First-principles data

According to detailed balance with unit sticking on rev-vdW-DF2, the RuO$_3$ adsorbate on Ru(10$\bar{1}$1) (remark: this method missed its lab check on binding energies) has a log10 of the desorption rate constant in s⁻¹ (200 °C) of -41.2, a log10 of the desorption rate constant in s⁻¹ (300 °C) of -30.8 and a log10 of the desorption rate constant in s⁻¹ (400 °C) of -23.5.
According to optB88-vdW//rev-vdW-DF2, *CH$_3$C(O)CHC(CH$_2$)O + *O → *CH$_2$C(O)CHC(CH$_2$)O + *OH on Mo(321) (remark: the same calculation in rev-vdW-DF2 missed its lab check) has an activation barrier from the separately adsorbed reactants of 1.44 eV.
According to PBEsol on rescaled r²SCAN geometries (VASP), As on Si's site at the extrinsic stacking fault on (111) in Si in Fd-3m (charge 0, with its carrier, as in a heavily doped crystal, relative to its site in the bulk) (remark: not checked against measurements) has a site energy (1.2 Å from the fault's middle, in cubic stacking) of 0.010 eV, a site energy (2.0 Å from the fault's middle, in hexagonal stacking) of -0.005 eV and a site energy (5.1 Å from the fault's middle, in cubic stacking) of -0.008 eV.
According to ωB97M-V//ωB97X-D3(BJ), the gas-phase dissociation MoCl2(PMe3)⁺ → MoCl(PMe3) + Cl⁺ (remark: not checked against measurements) has a dissociation energy at 0 K of 10.21 eV.